{"compound": "structural model 4 of SiO2 on (001)-oriented Si", "system": "Si atom (bonded to 5 O at 1.66 to 1.81 Å; 1.8 Å from the defect's centre; 3.9 Å into the amorphous SiO2 from the interface) at an O dangling bond (backed by one Si) (charge -1; 3.1 Å into the amorphous SiO2 from the interface) in a stack", "method": "r2SCAN ΔSCF on HSE06 geometries", "remark": "atoms' shifts narrowly missed their lab check; one small model of the interface; the frozen core made Si's shifts 12% too large in test molecules", "Si 2p BE shift vs. the same atom without the defect [eV]": -1.04}